First-principles data

## Cd₃HgS₂Se₂ in No. 160
HSE12 results
computed energy gap: 1.4 eV

## HfN₄TiV₂ in No. 160, (11-20)-oriented surface, 7.5 Å thin film
HSE06 results
computed energy gap: 0.0 eV

## LaCoO3 in Pnma, (001) surface, 8.1 Å film
HISS results
maximum local spin moment: 1.897 μ_B

## AuBaGa₂, film with its surfaces parallel to the (001) planes, ~14 Å thick, indexed on the ordered crystal's axes, outermost Ga replaced by Cd
HSE06 results
work function: 3.4 eV

## HfTe₆Ti₂, neutral Hf(Ti) center in a sheet, 36 atoms per supercell, pure elements as reference
r²SCAN results
energy of formation: -0.5 eV

## Ag₂Au₈InSn in No. 12
r²SCAN results
formation energy from the elements: -0.1 eV/atom

## Ba₂Cl₆Sr in No. 71, (110)-oriented surface, 8.2 Å thin film
HSE06 results
computed energy gap: 6.5 eV

## Ti3S in Cmcm, (110) surface, 9.4 Å film
PET-MAD-S 1.6 (machine-learned potential) results
surface energy: 2.3 J/m2

## Au3SnP7 in P21/m, Te substituting for P (site 3 of 4), 1 in 28
vdW-DF3-opt2 results
computed E_gap (HOMO-LUMO): 0.000 eV

## Pt₂Te₃ in No. 12, Zn(Pt) center (next to 6 Te), 1-in-12 replacement
r2SCAN+D3(BJ)-ATM results
density of states N(E) averaged over approximately EF ± 0.4 eV: 0.368 states/eV per atom

## HOSY in No. 11, (010)-oriented surface, 7.7 Å thin film
HISS results
E_vac − E_VBM: 6.0 eV

## TaW₄ in No. 87, (100)-oriented surface, 14.2 Å thin film
HSE06 results
computed energy gap: 0.0 eV

## HfPtRuSi₂ in No. 119, (100)-oriented surface, 5.9 Å thin film
LDA results
work function: 4.9 eV

## F₆NaRh in No. 225, O(F) center, 16.7% O doping
PBEsol results
remark: doubtful: the smearing may have much effect on the result
net spin magnetisation per cell: 2.868 μ_B
maximum local spin moment: 1.080 μ_B

## O₈Si₃Zn₂ in No. 12, neutral Siᵢ center, 39 atoms per supercell, pure elements as reference
PBEsol results
energy of formation: 1.7 eV

## Mn2AlO6 in P-31m, (10-10) surface, 8.1 Å film
HSE06 results
net magnetization: 0.6 μ_B/atom

## Nb₄PtTa₅, film with its surfaces parallel to the (110) planes, approximately 9 Å thick, {110} in cubic notation, with hafnium replacing the outermost niobium
HSE06 results
computed energy gap: 0.0 eV

## ordered Zr₀.₇₅Ti₀.₂₅S₂, As(S) center (next to 1 Ti and 2 Zr) in a sheet, 1-in-24 replacement
BEEF-vdW results
work function: 6.5 eV

## Nb₂SbTi in No. 131, Pb(Sb) center, 1-in-8 replacement
optPBE-vdW results
density of states N(E) averaged over approximately EF ± 0.4 eV: 1.120 states/eV per atom

## Au₄Pd₂Ti in No. 12
r²SCAN results
density of states N(E) averaged over approximately EF ± 0.2 eV: 0.479 states/eV per atom

## BiSb₃Se₄Te₂ in No. 8, freestanding sheet, 1-layer-thick film
rev-vdW-DF2 results
computed smallest valence-to-conduction band gap at the same k-point: 1.118 eV

## Al₃Ge₂MnY₃ in No. 189
PBEsol results
remark: not the ground state
density of states N(E) averaged over approximately EF ± 0.2 eV: 0.571 states/eV per atom
spin polarisation near the Fermi level: -61.15 %
VRH shear modulus G: 70.28 GPa
isotropic Young's modulus in the Voigt–Reuss–Hill (VRH) scheme: 168.7 GPa
second-order elastic constant C11: 164.2 GPa
second-order elastic constant C12: 40.74 GPa

## Zr8Ga4CN3 in P-3m1, neutral N vacancy (site 2 of 2), 48-atom cell, from the pure elements
HSE06 results
remark: doubtful: it includes the strain energy of another functional's geometry
energy of formation: 4.6 eV

## HfN₂Nb₂W in No. 99, C(N) center (next to 4 Hf, 1 Nb and 1 W), 1-in-8 replacement
r²SCAN results
density of states N(E) averaged over approximately EF ± 0.4 eV: 0.629 states/eV per atom

## SZr₂ in No. 194, neutral V(S) center, cell size N_atoms = 24
r²SCAN results
density of states N(E) averaged over approximately EF ± 0.4 eV: 0.559 states/eV per atom

## Ti2MoGe2Si4, (001) film, about 13 Å thick (on the ordered crystal's own axes)
r²SCAN results
density of states N(E) averaged over approximately EF ± 0.2 eV: 0.618 states/eV per atom

## BaO₂Y₂ in No. 139
SevenNet-0 (machine-learned potential) results
remark: doubtful: it relaxed to a cell whose proportions differ from the given one's by over 8%
cell volume per atom: 27 Å^3/atom

## Au₅Y₃ in No. 189
PET-OMat-S (machine-learned potential) results
cell volume per atom: 23 Å^3/atom

## B₄CoFe₆Mn in No. 35, neutral Cᵢ center, 36 atoms per supercell, pure elements as reference
MACE-MPA-0 (machine-learned potential) results
energy of formation: 2.5 eV

## niobium digermanide (NbGe₂) in No. 181, (0001)-oriented surface, 6.8 Å thin film
r²SCAN results
mean nearest-neighbor separation: 2.658 angstrom
film thickness (nucleus to nucleus): 4.784 angstrom
minimum interatomic distance: 2.595 angstrom

## CuFe₂InSe₄ in No. 121
PBEsol results
density of states N(E) averaged over approximately EF ± 0.4 eV: 0.682 states/eV per atom
maximum local spin moment: 2.844 μ_B

## PdPtS₄ in No. 14, I(S) center (next to 2 Pd and 1 S), 3.12% I doping
r2SCAN+rVV10 results
net spin magnetisation per cell: 1 μ_B
maximum local spin moment: 0.413 μ_B